{"formula": "gas-phase reaction BiH2(iBu) → BiH3 + Me2C=CH2", "xc": "transition-state theory on r²SCAN-D4//PBE0-D3(BJ)", "remark": "not checked against measurements; a lower saddle may have been missed", "log10 of the high-pressure-limit rate constant in s⁻¹ at 200 °C": -7.9, "log10 of the high-pressure-limit rate constant in s⁻¹ at 300 °C": -4.1, "log10 of the high-pressure-limit rate constant in s⁻¹ at 400 °C": -1.4}
{"formula": "gas-phase reaction As(OEt)3 → As(OH)(OEt)2 + C2H4", "xc": "transition-state theory on ωB97M(2)//PBE0-D3(BJ)", "remark": "not checked against measurements", "log10 of the high-pressure-limit rate constant in s⁻¹ at 200 °C": -14.7, "log10 of the high-pressure-limit rate constant in s⁻¹ at 300 °C": -9.8, "log10 of the high-pressure-limit rate constant in s⁻¹ at 400 °C": -6.3}
{"formula": "the gas-phase reaction HfCp2(OiPr)2 → HfCp2(OH)(OiPr) + propene", "xc": "transition-state theory on PBE0-D3(BJ)", "remark": "not checked against measurements", "log10 of the high-pressure-limit rate constant in s⁻¹ at 200 °C": -14.9, "log10 of the high-pressure-limit rate constant in s⁻¹ at 300 °C": -9.8, "log10 of the high-pressure-limit rate constant in s⁻¹ at 400 °C": -6.2}
{"formula": "gas-phase reaction Li(OtBu) → Li(OH) + Me2C=CH2", "xc": "transition-state theory on r²SCAN-D4//PBE0-D3(BJ)", "remark": "not checked against measurements", "log10 of the high-pressure-limit rate constant in s⁻¹ at 200 °C": -12.4, "log10 of the high-pressure-limit rate constant in s⁻¹ at 300 °C": -7.8, "log10 of the high-pressure-limit rate constant in s⁻¹ at 400 °C": -4.5}
{"formula": "gas-phase reaction GeMe3(NHiPr) → GeHMe3 + HN=CMe2", "xc": "transition-state theory on r²SCAN-D4//PBE0-D3(BJ)", "remark": "not checked against measurements", "log10 of the high-pressure-limit rate constant in s⁻¹ at 200 °C": -17.8, "log10 of the high-pressure-limit rate constant in s⁻¹ at 300 °C": -12.4, "log10 of the high-pressure-limit rate constant in s⁻¹ at 400 °C": -8.6}
{"formula": "gas-phase reaction SiH(NMe2)3 → Si(NMe2)2 + HNMe2", "xc": "transition-state theory on CCSD(T)//PBE0-D3(BJ)", "remark": "not checked against measurements", "log10 of the high-pressure-limit rate constant in s⁻¹ at 200 °C": -19.3, "log10 of the high-pressure-limit rate constant in s⁻¹ at 300 °C": -13.6, "log10 of the high-pressure-limit rate constant in s⁻¹ at 400 °C": -9.5}
{"formula": "gas-phase reaction PH2(NH2) → PH + NH3", "xc": "transition-state theory on PBE0-D3(BJ)", "remark": "not checked against measurements; the products need a change of spin", "log10 of the high-pressure-limit rate constant in s⁻¹ at 200 °C": -12.6, "log10 of the high-pressure-limit rate constant in s⁻¹ at 300 °C": -8.1, "log10 of the high-pressure-limit rate constant in s⁻¹ at 400 °C": -4.9}
{"formula": "gas-phase reaction SiH3(vinyl) → SiH4 + C2H2", "xc": "transition-state theory on ωB97M(2)//PBE0-D3(BJ)", "remark": "not checked against measurements", "log10 of the high-pressure-limit rate constant in s⁻¹ at 200 °C": -30.0, "log10 of the high-pressure-limit rate constant in s⁻¹ at 300 °C": -22.3, "log10 of the high-pressure-limit rate constant in s⁻¹ at 400 °C": -16.9}